Calculations on the (100) orthorhombic Si2GeSn surface in Fmm2, #42 (d_slab = 12.1 Å, hydrogen termination) with DFT (PBEsol) yield an electron affinity of 3.94 eV.
Calculations on the (100) orthorhombic Al5AsSb4 surface in Imm2, #44 (slab thickness = 8.6 Å) with hybrid DFT (HSE06) yield an electron affinity of 3.99 eV.
Calculations on the (001) surface of RhAsTe in P213 (6.2 Å film) with hybrid DFT (HSE06) yield an electron affinity of 4.36 eV.
Calculations on the (010) monoclinic CaBiS2Br surface in C2/m, #12 (slab thickness = 8.0 Å) with DFT (r2SCAN) yield an electron affinity of 3.49 eV.
With DFT (PBEsol), we obtain for the (010) orthorhombic TlGeI3 surface in Pnma, #62 (slab thickness = 4.3 Å) an electron affinity of 3.42 eV.
With HISS, we obtain for the (100) monoclinic CdC4N2H4Cl2 surface in C2/m, #12 (slab thickness = 17.3 Å) an electron affinity of 3.51 eV.
With DFT (PBEsol), we obtain for the (010) monoclinic Sn2Ge3Te5 surface in Cm, #8 (slab thickness = 8.5 Å) an electron affinity of 4.08 eV.
With HISS, we obtain for the (010) monoclinic Y2ScIn3Se6 surface in C2/m, #12 (slab thickness = 6.0 Å) an electron affinity of 3.09 eV.